DFT results

LaGa4Al (Cmcm) | r²SCAN | incompressibility: 67 GPa
Zn9Au6Ca2 (P6/mmm, hexagonal) | r²SCAN | hyperbolic window width: 0.00 eV | average interband ε₂ between 800 and 2500 nm: 33
HfCoCuS4 (Imma, orthorhombic) | r²SCAN | dE_g/dP: -9.1 meV/GPa | calculated change in band gap per unit volumetric strain: 0.91 eV | calculated V(∂E_g^dir/∂V): 2.40 eV | bulk modulus B: 101 GPa
RhCoTe6 (R-3, rhombohedral) | HSE06 | calculated energy band gap: 0.0 eV